{"compound": "amorphous InGaZnO4 of low density (4.75 g/cm³)", "system": "O atom (bonded to 1 In, 1 Ga and 2 Zn; 2.73 Å from the defect) at an O vacancy holding one H (charge +1; as H on metal; the missing O was bonded to 1 In, 2 Ga and 1 Zn; nearest metals Ga at 1.9 Å, Ga at 2.2 Å, In at 2.3 Å, Zn at 2.5 Å and Ga at 3.0 Å)", "method": "HSE06 on r2SCAN geometries", "remark": "such values missed their lab check; a learned potential made the glass", "nuclear quadrupole coupling constant C_Q of ¹⁷O [MHz]": -2.10}